Computed values

Compound	Space group	Case	Method	Result
WSSe	#8	2D sheet, 1L	HSE06@PBE	ionization potential 5.52 eV
dhcp Al	P63/mmc	neutral Al vacancy (site 2 of 2), 36-atom cell	r²SCAN	density of states N(E) averaged over approximately E_F ± 0.4 eV 0.383 states/eV per atom